Computed values

TiC (Fm3̄m), diffusion of interstitial beryllium | DFT (r2SCAN) | beryllium Bader net charge in the minimum-energy state 1.57 e | m_Be, lowest-energy state 0 μB | defect relaxation volume in the ground state 8.1 Å³ | closest Be-C contact in the lowest-energy structure 1.81 angstrom | closest Be-Ti contact in the lowest-energy structure 2.09 angstrom
TiSi2 (Cmcm), Be migration by the interstitial mechanism, axes a < c < b | DFT (r2SCAN) | beryllium Bader net charge in the minimum-energy state 1.47 e | m_Be, lowest-energy state 0 μB | defect relaxation volume in the ground state 9.8 Å³ | closest Be-Si contact in the lowest-energy structure 2.08 angstrom | closest Be-Ti contact in the lowest-energy structure 2.70 angstrom